Compound & Space group & System & Theory & Remark & Result \\
\hline
La$_{2}$GeH$_{2}$ & #164 & - & HSE & - & formation energy from the elements -0.72 eV/atom \\
ZrNb2C3 & P-3m1 & - & GGA-PBEsol & - & logarithmic average phonon frequency ω$_{log}$ 32.9 meV; intrinsic London penetration depth 45 nm; clean-limit coherence length 102 nm; relative width of the superconducting gap distribution on the Fermi surface 17 %; product λ⟨ω²⟩ of EPC constant and mean square phonon frequency 1229 meV² \\
weberite Ca$_{2}$Sb$_{2}$O$_{7}$ & - & (013)-oriented surface & r²SCAN+rVV10 & may be polar & surface energy σ 1.86 J m-2 \\
AgZn2AlTe4 & I-42m & - & HSE06+D3 & - & calculated bandgap energy 2.21 eV \\
Pr$_{2}$AgSi$_{3}$ & #44 & - & r²SCAN & - & intermediate principal plasma energy normalized to the largest 0.85; total solar absorptance of a smooth, flat surface 48 %; visible light transmission (VLT) at 10 nm film thickness 27 %; −Re(ε)/Im(ε) at a wavelength of 300 nm 0.096; power reflection coefficient at 300 nm 48 %; reflectance difference between polarizations at 300 nm 10 points \\
MgAs$_{2}$ & #12 & - & r²SCAN+rVV10 & - & width of the photon-energy range with indefinite permittivity 2.59 eV; chroma in the L*a*b* color space 1; CIELAB L* 81.4; CIE a* -1; b* (yellowness/blueness) 0.0; lowest of the three principal plasma energies 1.68 eV \\
Nb$_{8}$Mo & #69 & - & r²SCAN+rVV10 & - & volume 17.6 Å³ per atom \\
Pr$_{6}$MoO$_{12}$ & #148 & - & r²SCAN & - & aa component of the lattice thermal conductivity tensor at 300 K (BTE with r2SCAN force constants) 2.86 W/mK; κ$_{ph}$(300 K) parallel to b from the Peierls–Boltzmann equation at the r²SCAN level 2.86 W/mK; κ$_{ph}$ ∥ c (300 K, BTE, r2SCAN) 3.64 W/mK; mean free path above which phonons carry half of the heat at 300 K (Boltzmann transport, r²SCAN) 40.1 nm; r2SCAN-BTE orientationally averaged lattice thermal conductivity at 300 K in the isotopically pure limit 3.12 W/mK; fractional four-phonon contribution to the inverse lifetime of heat-carrying phonons at 300 K from Boltzmann transport theory at the r2SCAN level 6.6 % \\